Crystal, Space group, System, Functional, Result
GaS, -, sheet, r²SCAN, CBM depth below vacuum 3.64 eV
ordered Ge0.5Sn0.5O2, "Cmmm, orthorhombic", -, HSE06@PBE, calculated E_g (direct) 2.761 eV
ordered Sr0.5Ba0.5ZrO3, "I-42m, tetragonal", -, WC, E_form -3.52 eV atom⁻¹
Li6NbAsO8, "P2, monoclinic", +1% strain applied along the [010] axis, PET-MAD-S 1.6+D3(BJ) (machine-learned potential), strain energy E_s 0.452 meV/atom; uniaxial stress (tension positive) 1.587 GPa
InTaSe4, P-6m2, at 2 GPa, DFT-LDA, density of electronic states g(E) within roughly 0.2 eV on either side of the Fermi level 0.803 states/eV per atom
VSnSe4, P3m1, -, PBE+D3(BJ), density of electronic states g(E) within roughly 0.2 eV on either side of the Fermi level 0.419 states/eV per atom; spin polarisation in the vicinity of the Fermi level 69.86 %; highest spin magnetic moment among all atomic sites 1.236 μ_B
NbW2PdSi5, "Cm, monoclinic", fixed NbW2GeSi5 cell, GGA-PBEsol, density of electronic states g(E) within roughly 0.2 eV on either side of the Fermi level 0.474 states/eV per atom
niobium diarsenide, "C2/m, monoclinic", +0.5% strain applied along the [100] axis, GGA-PBEsol, strain energy E_s 0.377 meV/atom; uniaxial stress (tension positive) 1.563 GPa
InGaPSb, Pmm2, -, PET-OMAD-S (machine-learned potential), Voigt–Reuss–Hill shear modulus 25.43 GPa; polycrystalline Young's modulus (Hill) 66.20 GPa; Poisson's ratio from the Hill-averaged bulk and shear moduli 0.302; empirical Vickers hardness estimate 3.840 GPa; longitudinal wave speed c_L in a polycrystal 4.140 km/s; aggregate shear-wave velocity V_S 2.206 km/s
In3Ga3S2Se4, "Cm, monoclinic", "-2.25% (001) biaxial strain, out-of-plane dimension fixed", PBE+D3(BJ), strain energy E_s 6.584 meV/atom; average in-plane stress (tensile positive) -1.862 GPa
H2CdGeO4, Pm, -2% biaxial strain in the (001) plane, HSE06@PBE, calculated E_g (direct) 3.273 eV
gallium monoselenide, -, "two-dimensional crystal, strained +2.25% along both in-plane axes", r²SCAN, mean distance to the closest neighbouring atom 2.466 Å; thickness between the outermost atoms 4.681 Å; minimum first-shell distance around Ga 2.443 Å; longest Ga bond length in the first coordination shell 2.490 Å
ordered Zr0.5Ti0.5Si, "P21/m, monoclinic", +1.6% isotropic strain within the (001) plane, GGA-PBE, density of electronic states g(E) within roughly 0.2 eV on either side of the Fermi level 0.307 states/eV per atom; strain energy E_s 6.581 meV/atom; average in-plane stress (tensile positive) 4.064 GPa
ordered CoNiSi0.5Ge1.5, "Pm, monoclinic", -, r²SCAN, density of electronic states g(E) within roughly 0.2 eV on either side of the Fermi level 0.278 states/eV per atom
MnRhPdSn, "F-43m, cubic", P = 15 GPa, GGA-PBEsol, magnetic moment per atom 1.03 μB per atom
Fe2Si3, "P-4c2, tetragonal", -, r²SCAN, calculated E_g 0.33 eV